Calculated properties

Calculations on the reaction RuEt(CO)2* + H2 → RuH(CO)2* + C2H6 on amorphous HfO2 with 6.7 OH per nm², carrying the product of O-H* + RuCpEt(CO)2 → O-RuEt(CO)2* + CpH (1.19 nm² cell, gas at 10 Pa) with transition-state theory on optB88-vdW//r2SCAN+rVV10 (remark: not checked against measurements; one patch of a glass that a learned potential made; the precursor's own reaction is doubtful) yield a log10 of the net rate per site in s⁻¹ at 150 °C, ignoring competing reactions of -4.5, a log10 of the net rate per site in s⁻¹ at 250 °C, ignoring competing reactions of -3.1, a log10 of the net rate per site in s⁻¹ at 350 °C, ignoring competing reactions of -2.1 and a log10 of the net rate per site in s⁻¹ at 450 °C, ignoring competing reactions of -1.4.

Calculations on the reaction [C6H6N]* + Ru(dmpd)2 → dmpd* + [C6H6N]Ru(dmpd) (Ru(dmpd)2 = bis(2,4-dimethylpentadienyl)ruthenium) at a full inhibitor layer of aniline (bound by aniline → C6H6N* + ½ H2; 5.4 per nm²) on bare Cu(111) (1.48 nm² cell, gas at 10 Pa) with transition-state theory on optB88-vdW//r2SCAN+rVV10 (remark: not checked against measurements; a surface atom is drawn up, over an unknown barrier; an inhibitor lifts off the surface, over an unknown barrier; from a constrained structure, not a true saddle; the final products' energy is unknown; with estimated vibrations) yield a log10 of the net rate per site in s⁻¹ at 150 °C, ignoring competing reactions of -28.0, a log10 of the net rate per site in s⁻¹ at 250 °C, ignoring competing reactions of -22.8 and a log10 of the net rate per site in s⁻¹ at 350 °C, ignoring competing reactions of -19.2.

Calculations on the reaction Ru(tmm)(CO)3 → Ru(tmm)(CO)2* + CO* (Ru(tmm)(CO)3 = tricarbonyl(trimethylenemethane)ruthenium) at a full inhibitor layer of 1,3-diisopropylimidazol-2-ylidene (bound by IiPr → C9H15N2* + ½ H2; 1.7 per nm²) on TiN(100) (clean surface) (10 Pa gas pressure, 1.78 nm² cell) with transition-state theory on r2SCAN+rVV10 (remark: not checked against measurements; from a constrained structure, not a true saddle; its electronic state is in doubt; the product can fall back, so it assumes a further step that takes 1 s; with estimated vibrations) yield a log10 of the net rate per site in s⁻¹ at 150 °C, ignoring competing reactions of -13.0, a log10 of the net rate per site in s⁻¹ at 250 °C, ignoring competing reactions of -13.1 and a log10 of the net rate per site in s⁻¹ at 350 °C, ignoring competing reactions of -13.1.

With transition-state theory on r2SCAN+rVV10, we obtain for the reaction O-H* + Y(MeCp)3 → O-Y(MeCp)2* + MeCpH (Y(MeCp)3 = tris(methylcyclopentadienyl)yttrium) on amorphous SiO₂ surface with an OH density of 4.1 nm⁻² (10 Pa gas pressure, 1.45 nm² cell) (remark: this method missed its lab check on sticking probabilities; one patch of a glass that a learned potential made; the slab has a lower form) a log10 of the net rate per site in s⁻¹ at 150 °C, ignoring competing reactions of 4.2, a log10 of the net rate per site in s⁻¹ at 250 °C, ignoring competing reactions of 4.1, a log10 of the net rate per site in s⁻¹ at 350 °C, ignoring competing reactions of 3.9 and a log10 of the net rate per site in s⁻¹ at 450 °C, ignoring competing reactions of 3.4.

Calculations on the reaction C3H7O* + H2O → iPrOH + OH* at a full inhibitor layer of isopropanol (bound by iPrOH → C3H7O* + ½ H2; 3.8 per nm²) on bare Ru(0001) (1.57 nm² cell, gas at 10 Pa) with transition-state theory on rev-vdW-DF2//r2SCAN+rVV10 (remark: r2SCAN+rVV10 missed its lab check on layers' densities and losses; a lower path may exist; a structure isn't fully relaxed; includes a rearrangement of the surface; the loss may only thin the layer) yield a log10 of the net rate per site in s⁻¹ at 150 °C, ignoring competing reactions of -1.2, a log10 of the net rate per site in s⁻¹ at 250 °C, ignoring competing reactions of -0.8, a log10 of the net rate per site in s⁻¹ at 350 °C, ignoring competing reactions of -0.5 and a log10 of the net rate per site in s⁻¹ at 450 °C, ignoring competing reactions of -0.3.

Calculations on the reaction MoCp2H2 → MoH(C5H5)2* + H* (MoCp2H2 = bis(cyclopentadienyl)dihydridomolybdenum) at a full inhibitor layer of bis(dimethylamino)dimethylsilane (bound by SiMe2(NMe2)2 → SiC4H12N* + C2H6N*; 1.3 per nm²) on W(110) (clean surface) (10 Pa gas pressure, 1.48 nm² cell) with transition-state theory on optB88-vdW//r2SCAN+rVV10 (remark: not checked against measurements; assumes that the H is carried off; from a constrained structure, not a true saddle; the inhibitors move aside, over an unknown barrier; the top may be a constrained point on the way into the layer; with estimated vibrations) yield a log10 of the net rate per site in s⁻¹ at 150 °C, ignoring competing reactions of -18.7, a log10 of the net rate per site in s⁻¹ at 250 °C, ignoring competing reactions of -15.2 and a log10 of the net rate per site in s⁻¹ at 350 °C, ignoring competing reactions of -12.8.